DFT results

Formula	Case	Method	Remark	Core-level Zr 3d5/2 binding energy (from the vacuum level of the adsorbate-free surface, calibrated to one measured line) [eV]
pristine monoclinic ZrO₂(1̄11)	surface Zr atom (bonded to 6 O, and to O of the adsorbate; 1.3 Å below the adsorbate-free surface's top heavy atom) beside intact adsorbed AlMe2(OiPr), coverage 0.75 per nm²	PBEsol ΔSCF on r2SCAN+rVV10 geometries	its lab check passed, but had no case like this; its calibration, in a metal, may not carry over; less sure for a transition metal in a compound	186.45